DFT results

| crystal | symmetry | case | functional | remark | bulk modulus [GPa] |
|---|---|---|---|---|---|
| Fe$_4$ReV$_5$ | P4/mmm, No. 123 | - | r²SCAN | doubtful | 141 |
| As$_2$Ga$_2$Se$_3$Te$_3$ | P2/m, No. 10 | cell parameters taken from Ga$_2$Sb$_2$Se$_3$Te$_3$ | rVV10 | - | 20 |
| S$_5$Se$_3$Sn$_3$V | Cm, No. 8 | - | SevenNet-0 (machine-learned potential) | - | 30 |
| CuEu | P6$_3$/mmc, No. 194 | - | SevenNet-l3i5 (machine-learned potential) | - | 23 |